Computed values

| Compound | System | Theory | Remark | Result |
|---|---|---|---|---|
| O_i in a-In-Ga-Zn-O (In:Ga:Zn = 1:3:2) | where the defect of charge 0 is a peroxide species, first O coordinated to Ga at 1.87 Å and Zn at 2.03 Å, second to Zn at 2.13 Å and In at 2.20 Å | DD-PBE0 | a learned potential made the glass; not checked against measurements, and a related check on crystals missed; a single hole may be bound too weakly; one site in one model; includes a lasting rearrangement of the glass | (0/-) thermodynamic transition level below the conduction band edge 1.13 eV; acceptor ionization energy (0/-) 2.82 eV |
| SiO2 on fully strained Si0.75Ge0.25(001) (a∥ = a_Si) | Si dangling bond (backed by two Si and one Ge, a centre of the Pb family) near the interface, 0.9 Å into the Si0.75Ge0.25 from interface 1, total charge 0, reaction: Si-H + H′2 → Si-H′ + HH′ | RPBE + transition-state theory with a kT/h prefactor | one path at one site in one model; the same calculation in HSE06 missed its lab check | log10 of the ZPE-corrected forward rate constant in s⁻¹ at 125 °C -17.1; log10 of the ZPE-corrected forward rate constant in s⁻¹ at 400 °C -4.6; log10 of the backward rate constant in s⁻¹, including ZPE correction, at 125 °C -15.2; log10 of the backward rate constant in s⁻¹, including ZPE correction, at 400 °C -3.5 |
| gas-phase negative ion formation via e⁻ + Ta(CF3)F4 → Ta(CF3)F3⁻ + F | - | ωB97M-V//ωB97X-D3(BJ) | not checked against measurements | thermochemical reaction threshold ΔE(0 K) 3.97 eV |
| interstitial H in amorphous In-Ga-Zn oxide (In:Ga:Zn = 1:2:1) | 171-atom sample no. 1, Fermi level at the conduction band minimum, against ½H2 | HISS | a learned potential made the glass; not checked against measurements; includes a lasting rearrangement of the glass | lowest formation energy over all sites for a hydroxyl next to two trapped electrons at charge -1 0.13 eV |